Computed values

## β-ZrF4(100) with one ZrF4 adunit, reaction Zr(dmae)2* + F* + Hdmae(g) → Zr(dmae)3* + HF(g) (dmae = 2-dimethylaminoethoxide) at the added Zr atom (originally bonded to 6 F), surface area of 1.54 nm² per cell
HSE06-D3(BJ)//r2SCAN+rVV10 results
remark: not checked against measurements
ΔE_uptake of the ligand: -0.09 eV

## clean GaN(10-10), surface N atom (bonded to 3 Ga, and to C of the adsorbate; level with the adsorbate-free surface's top heavy atom) beside intact adsorbed RuCp2, surface coverage 1.01 nm⁻²
r2SCAN ΔSCF on r2SCAN+rVV10 geometries results
remark: its lab check passed, but had no case like this; partly dissociated, with a bond stretched by over 18%
N 1s core-level binding energy (CLBE, from the surface's pre-adsorption vacuum level, aligned to one measured peak): 402.20 eV
N 1s CLS relative to the substrate component: 0.42 eV
initial-state contribution to the N 1s core-level shift relative to the substrate peak: 0.07 eV
N 1s final-state shift vs. the substrate line: 0.35 eV